First-principles data

harmonic transition-state theory on rev-vdW-DF2 run on dissociation of adsorbed COOH into adsorbed CO₂ and H on the Al/Ru-terminated RuAl(110) surface (remark: this method missed its lab check on barriers) finished: log10(k_f/s⁻¹) at 200 °C = 5.1, log10(k_f/s⁻¹) at 300 °C = 6.5, log10(k_f/s⁻¹) at 400 °C = 7.6, log₁₀(k_−1/s⁻¹), reverse step, per site with θ = 1 for each reacting adsorbate, T = 300 °C = 2.7
GGA-PBEsol run on α-cristobalite SiO2(101) with 4.9 single silanols per nm², band of the O-H stretch of weakly hydrogen-bonded OH bonded to Si (the lower in wavenumber of 2 such; one mode per cell) at the reacting site before the step O-HfCl3* + glycol → O-HfCl2(OCH2CH2OH)* + HCl (earlier: HfCl4 binds at O-H and loses Cl as HCl), 1.6 nm² cell (remark: not checked against measurements; rough, from few k-points) finished: in-plane IR intensity per cell (x + y) = 520 km/mol
DD-RSH-CAM run on Al₇BN₈ [Cm, no. 8], Fe dopant on a B site, an ordered alloy (remark: the carriers may be the host's own; a charge may not be stable; this method missed its lab check) finished: lowest value of q among the stable charge states = -3 e
r2SCAN+rVV10 run on wurtzite GaN co-doped with Zn (8.33% of cation sites) and Ti (8.33% of cation sites), (0001) film at 0% biaxial strain, one quasi-random Ga40Zn4Ti4N48 cell, lowest unconstrained path found for polarization reversal in 48 formula units finished: transition-state cell volume normalised by the number of cation sites = 23.26 Å³, transition-state c/a ratio = 1.646, calculated energy gap (at the transition state) = 1.94 eV
PBE0-D3(BJ)//ωB97X-D3(BJ) run on reactant complex of the gas-phase protolysis Ni(tmeda)ClF + HF → Ni(tmeda)F2 + HCl, triplet; tmeda: tetramethylethylenediamine (remark: not checked against measurements) finished: enthalpy relative to the separated reactants at 298 K = -75.3 kJ mol⁻¹
r2SCAN+rVV10 run on Ge(100)-(2×1) surface made up of H–Ge–Ge–SH dimers with all SH groups on one side of the row, band of the symmetric N-C stretch of CH3 bonded to N (3 modes per cell) at the reacting site after the step S-H* + Hf(NMe2)4 → S-Hf(NMe2)3* + HNMe2, 1.3 nm² cell (remark: the product may have lower forms) finished: intensity-weighted ⟨ν̃_harm⟩ = 964 cm⁻¹, harmonic frequency ω of the deuterated analog (D for H) = 835 cm⁻¹
HSE06 on r2SCAN geometries run on In-Ga-O in the amorphous phase (In:Ga at. ratio 1:2), In atom (with a share of the trapped electrons; neighbours O at 2.09, 2.12, 2.14 and 2.60 Å; nearest metal Ga at 2.54 Å; 3.17 Å from the defect) at interstitial H (charge -1; as a hydroxyl; nearest metals Ga at 2.5 Å, In at 2.7 Å, Ga at 3.1 Å, In at 3.2 Å and Ga at 3.2 Å) (remark: such values missed their lab check, which had only other elements; a learned potential made the glass; the structure isn't a minimum in HSE06; metals trap two of the electrons, and in HSE06 such forms are almost never as stable as charge +1; includes a lasting rearrangement of the glass) finished: indium-115 quadrupolar coupling C_Q = 309 MHz, η (EFG) = 0.54
optB88-vdW//rev-vdW-DF2 run on adsorbed OOH on Ru(0001) with preadsorbed C₂H₅ at 5.9 per nm², 1.02 nm² cell (remark: the same calculation in rev-vdW-DF2 missed its lab check on clean surfaces; an adsorbed state may be short-lived; a bond is so stretched that an adsorbate may be little more than its pieces; includes a transfer of charge that depends on the cell, and is probably overstated) finished: ΔΔE_ads vs. clean surface (positive = weaker binding) = 0.66 eV
r2SCAN on HSE06 geometries run on wurtzite AlN [P63mc], interstitial N next to interstitial N, charge -1, spin 1/2, about C1 symmetry, nucleus: N with 4 Al at 1.84 to 2.00 Å, 2.32 Å from the atom with the most spin finished: ¹⁴N nuclear quadrupole coupling constant = 0.58 MHz, Voronoi atomic spin population ρ = 0.106 electrons
r2SCAN meta-GGA run on ordered In₀.₂₅Al₀.₇₅As [P4̄3m, no. 215], Sr dopant on an In site, an ordered alloy (remark: this charge state isn't settled) finished: Bader charge on Sr for defect charge state q = +1 = 1.42 e
PBE0-D3(BJ)/SMD//B3LYP-D4 with no outer waters run on aqueous conversion of [Ta(HPO4)(H2PO4)(OH)3]⁻ (distorted octahedral, singlet, ligand bound by 3 phosphoryl O, protonated at phosphoryl O ×3) to [Ta(H2PO4)2(OH)4]⁻ (octahedral, singlet, ligand bound by 2 phosphoryl O, protonated at phosphoryl O ×4), balanced by liquid water; ligand, in any protonation state: phosphate (remark: not checked against measurements) finished: ΔG° at 25 °C = 12.9 kJ mol⁻¹
LC-ωPBE-D3(BJ)/SMD//B3LYP-D4 run on breaking of the silicon–silicon bond in SiF₃-Si(SiH₃)₂GeH₃ (a molecular model of SiGe) by the OH⁻ ion in water, 3 further explicit waters, etchant at 1 mol/L, associative path (remark: this method missed its lab check; no saddle was found, so a constrained structure stands in for it) finished: activation free energy ΔG‡ from the isolated reactants to TS1 at 25 °C (H transfer with formation of the Si-O bond) = 41.6 kJ mol⁻¹
RPBE run on Pd at the Cu(111)/Ta-terminated rock-salt TaN(111) coincidence interface, one solute atom per 0.72 nm², matched at 13:9 surface cells, rotated by 13.9°, TaN strained by -2.3% and -2.3% (remark: the same calculation in r2SCAN missed its lab check; an idealized interface, with no sites tried inside the TaN; the partner has distorted; the conductor would break within itself first) finished: change in Griffith work of interfacial separation per solute atom (Rice-Wang, negative if embrittling), solute on the TaN fracture surface = -0.84 eV
unimolecular rate theory on ωB97M-V//PBE0-D3(BJ) run on gaseous CoH(PF3)4, 10 Pa in 100 Pa of N2 (remark: this method missed its lab check on main-group rates) finished: log10 of an upper bound on the summed rates of all one-step unimolecular decomposition channels in s⁻¹ at 200 °C = -0.3
rev-vdW-DF2 run on dissociation of adsorbed N₂O into adsorbed N₂ and O on CH₂CHCHCH₂-precovered Mo(110) (1.8 CH₂CHCHCH₂ per nm²), 1.12 nm² cell (remark: this method missed its lab check on clean surfaces' barriers; the layer has a lower arrangement that the search missed; the layer rearranges into a higher form than its reference, and a lower one may exist; no saddle, as the path falls straight to the products; the top lies below the separated reactants or products) finished: ΔE from the separately adsorbed products to the top of the proposed path = 3.28 eV, maximum energy along the proposed reaction path, relative to the gas-phase reactant = -2.94 eV
r2SCAN+rVV10 run on β-Si₃N₄(0001) (F: 6.0 nm⁻², NH: 6.0 nm⁻²), etch step (*N)2SiF2 + CF4(g) → (*N)SiF3 + *N(CF3) (CF4 breaking the Si-N back bond; once the site has reacted with 1 HF; the site also has a dative bond to *NH2), 1.50 nm² cell finished: zero-point energy correction to the barrier relative to the adsorbed reactant = -0.03 eV, ZPE(TS) − ZPE(separated reactants) = -0.02 eV, zero-point vibrational energy (ZPVE) correction to the pre-reaction adsorption energy = 0.02 eV, ΔE_ZPE for forming the product from the separated reactants = 0.04 eV
ωB97M-V//ωB97X-D3(BJ) run on gaseous Pd(OH)(dmap), name: (1-dimethylamino-2-propoxo)(hydroxo)palladium finished: Pd 4d AO contribution to the excess-electron MO (optimized anion) = 50 %, O 2p AO contribution to the excess-electron MO (optimized anion) = 18 %, N 2p AO contribution to the excess-electron MO (optimized anion) = 8 %, Pd 5s AO contribution to the excess-electron MO (optimized anion) = 7 %, fraction of the excess-electron orbital not spanned by the occupied free-atom shells at the anion equilibrium geometry = 12 %, r_rms (added-electron orbital, anion at its optimized geometry) = 1.8 Å
HISS run on a Ge dangling bond (backed by two Ge and one O) near the interface of SiO2 on Ge(001), 0.6 Å into the Ge from interface 1, total charge 0, reaction: Ge• + HCl → Ge-Cl + H (remark: one path at one site in one model; a route with other bond changes is lower; the released atom ends up bonded, not free; an end point may not be fully relaxed; may include a change elsewhere in the stack; more than one step, with one saddle converged; not checked against measurements) finished: activation energy of the reverse reaction = 0.95 eV
LAK on r2SCAN geometries run on In-Ga-O in the amorphous phase (In:Ga at. ratio 2:1), O atom (bonded to 2 In and 1 Ga; 3.35 Å from the defect) at interstitial H (charge -1; as H on metal; nearest metals In at 1.8 Å, In at 2.0 Å, In at 3.0 Å, In at 3.4 Å and Ga at 3.5 Å) (remark: such values missed their lab check; a learned potential made the glass; usually not the lowest form at this charge; includes a lasting rearrangement of the glass) finished: ¹⁷O quadrupolar coupling constant C_Q = 5.11 MHz
optB86b-vdW on r2SCAN geometries run on nickel disilicide (NiSi₂) [Fm3̄m, no. 225], Os diffusion via vacancies, on Ni's site, paired with a vacancy of Ni (remark: not checked against measurements; activation energies built on it missed their lab check) finished: activation energy for migration in three dimensions = 4.11 eV, highest saddle-point energy for solute jumps, relative to the most stable solute–vacancy pair = 4.11 eV
r2SCAN on HSE06 geometries run on bixbyite diindium trioxide, Tc dopant on an In site, charge +2, spin 1, on the In site with 6 O at a mean 2.19 Å, about C2 symmetry, nucleus: In with 6 O at 2.15 to 2.34 Å, 3.4 Å from the atom with the most spin, mean of 2 alike (remark: the isotropic part lacks core polarization) finished: isotropic part of the ¹¹⁵In hyperfine interaction = 75.1 MHz, axial hyperfine parameter b for indium-115 (with A∥ = a + 2b) = 1.81 MHz
PBEsol ΔSCF on r2SCAN+rVV10 geometries run on hydroxylated m-HfO₂(1̄11) with 2.3 terminal OH, 2.3 bridging OH and 2.3 H₂O per nm², surface Hf atom (bonded to 6 O, and to O of the adsorbate; 1.9 Å below the adsorbate-free surface's top heavy atom) beside intact adsorbed RuO4, coverage 0.76 per nm² (remark: its lab check passed, but had no case like this; its calibration, in a metal, may not carry over; a bond of the surface opens; less sure for a transition metal in a compound) finished: Hf 4f7/2 BE (vs. E_vac of the adsorbate-free surface, one-point calibration to experiment) = 20.58 eV
LAK on r2SCAN geometries run on amorphous phase of In-Ga-Zn-O with 3:1:1 cation stoichiometry, O atom (bonded to 1 In and 3 Zn; to 1 In and 2 Zn without the defect; 3.20 Å from the defect) at an O vacancy holding one H (charge -1; as H on metal; the missing O was bonded to 2 In and 2 Zn; nearest metals Zn at 1.7 Å, In at 2.2 Å, Zn at 2.3 Å, In at 2.6 Å and Zn at 3.7 Å) (remark: such values missed their lab check; a learned potential made the glass; it may ionize in a larger cell; metals trap two of the electrons, and in HSE06 such forms are almost never as stable as charge +1) finished: ¹⁷O quadrupolar coupling constant C_Q = -2.31 MHz
r2SCAN meta-GGA run on amorphous Ga-Zn oxide (Ga:Zn = 2:1), Ga atom (neighbours O at 1.83, 1.83, 1.85 and 1.89 Å; nearest metal Ga at 2.85 Å; 3.35 Å from the defect) at interstitial H (charge +1; as a hydroxyl; nearest metals Zn at 2.4 Å, Ga at 2.5 Å, Ga at 2.8 Å, Ga at 2.8 Å and Ga at 2.9 Å) (remark: such values missed their lab check; a learned potential made the glass; includes a lasting rearrangement of the glass) finished: ⁷¹Ga quadrupole coupling C_Q (eQV_zz/h) = 16.4 MHz, η (EFG) = 0.83